WC run on trigonal GaAl2N2P [P3m1], C-for-N substitution (site 1 of 4), 25% C doping finished: density of states within about 0.4 eV of the Fermi level = 0.138 states/eV per atom
DFT (PBEsol) run on orthorhombic Sr5Pb3F [Fmmm], In-for-Pb substitution (9-fold site), 1 out of 12 finished: density of states within about 0.4 eV of the Fermi level = 0.597 states/eV per atom
DFT (r2SCAN) run on tetragonal HfMnPd6 [P4/mmm], Pt-for-Pd substitution (next to 4 Hf and 8 Pd), 1 out of 24 finished: density of states within about 0.4 eV of the Fermi level = 0.645 states/eV per atom, spin polarisation near the Fermi level = 0.48 %, net spin moment of the cell = 18.39 μB, largest spin moment on one atom = 4.335 μB
r2SCAN+D3(BJ) run on hexagonal SnTe2 [P63mc] finished: density of states within about 0.4 eV of the Fermi level = 0.416 states/eV per atom
hybrid DFT (HSE06) run on tetragonal V4GaGe [P4/mmm], Si-for-Ge substitution, 1 out of 4 finished: density of states within about 0.4 eV of the Fermi level = 0.431 states/eV per atom
AM05 run on hexagonal Sc10In3Sb3 [P-62m] finished: density of states within about 0.4 eV of the Fermi level = 0.857 states/eV per atom
SCAN+rVV10 run on cubic ScHf3N4 [Pm-3m] finished: density of states within about 0.4 eV of the Fermi level = 0.265 states/eV per atom
r2SCAN+rVV10 run on Nb2TiMoC4 [I-4m2], Fe substituting for Mo, 1 in 4 finished: density of states within about 0.4 eV of the Fermi level = 0.379 states/eV per atom, spin polarisation near the Fermi level = -3.97 %, net spin moment of the cell = 4.526 μB, largest spin moment on one atom = 3.410 μB
hybrid DFT (HSE06) run on orthorhombic Sr2CaPd4Sb3 [C222] finished: density of states within about 0.4 eV of the Fermi level = 0.345 states/eV per atom
DFT (LDA) run on triclinic Ti2Nb2C3 [P-1], neutral Ti antisite on the Nb site, 28-atom simulation cell finished: density of states within about 0.4 eV of the Fermi level = 0.403 states/eV per atom
DFT (PBEsol) run on Ti4O5 [I4/m], In substituting for Ti, 1 in 16 finished: density of states within about 0.4 eV of the Fermi level = 0.426 states/eV per atom
DFT (r2SCAN) run on cubic FeAl [Pm-3m], Cu-for-Al substitution, 1 out of 16 (remark: doubtful) finished: density of states within about 0.4 eV of the Fermi level = 0.662 states/eV per atom, spin polarisation near the Fermi level = -41.44 %, net spin moment of the cell = 12.25 μB, largest spin moment on one atom = 2.312 μB
AM05 run on tetragonal FeCo3Ga4 [P4/mmm] finished: density of states within about 0.4 eV of the Fermi level = 0.692 states/eV per atom, spin polarisation near the Fermi level = -9.51 %, largest spin moment on one atom = 0.237 μB
DFT (PBEsol) run on Sr3Au9Ag2 [C2/m] finished: density of states within about 0.4 eV of the Fermi level = 0.295 states/eV per atom
hybrid DFT (HSE06) run on LaIrCoSi2 [I-4m2], neutral Co vacancy, 25-atom cell finished: density of states within about 0.4 eV of the Fermi level = 0.312 states/eV per atom
EV93 run on Na8Cu5O10 [Cm] finished: density of states within about 0.4 eV of the Fermi level = 0.215 states/eV per atom, spin polarisation near the Fermi level = 59.26 %, largest spin moment on one atom = 0.478 μB
DFT (PBEsol) run on tetragonal La5Ag [P4/mmm] finished: density of states within about 0.4 eV of the Fermi level = 1.351 states/eV per atom
MS-PBEl run on SrPt3Si2 [P63/mmc], neutral O interstitial, 36-atom cell (remark: doubtful) finished: density of states within about 0.4 eV of the Fermi level = 0.408 states/eV per atom
HSE12 run on Pt5In [P-62m], Zn substituting for Pt (next to 2 In and 10 Pt), 1 in 30 finished: density of states within about 0.4 eV of the Fermi level = 0.587 states/eV per atom
DFT (PBEsol) run on monoclinic NbB4 [C2/m] finished: density of states within about 0.4 eV of the Fermi level = 0.280 states/eV per atom, shear modulus (Hill average) = 199.3 GPa, Young's modulus (Hill average) = 474.4 GPa, Poisson's ratio (Hill average) = 0.190, longitudinal speed of sound in a polycrystal = 10.16 km/s, transverse speed of sound in a polycrystal = 6.286 km/s
N12 run on monoclinic YbCuAl2 [C2/m], Zr-for-Yb substitution (20-fold site), 1 out of 9 finished: density of states within about 0.4 eV of the Fermi level = 0.442 states/eV per atom
hybrid DFT (HSE06) run on orthorhombic Mo3Rh5 [Amm2], neutral Rh vacancy (site 1 of 3), 32-atom simulation cell finished: density of states within about 0.4 eV of the Fermi level = 0.629 states/eV per atom
DFT (PBEsol) run on monoclinic Hf3WAl8 [Cm], neutral Hf vacancy (next to 12 Al and 4 Hf), 36-atom simulation cell finished: density of states within about 0.4 eV of the Fermi level = 0.487 states/eV per atom
GAM run on Pd3Au2In3 [P63/mcm], Pt substituting for Au, 1 in 8 (remark: doubtful: this method may have relaxed the cell to another structure than the given one) finished: density of states within about 0.4 eV of the Fermi level = 0.381 states/eV per atom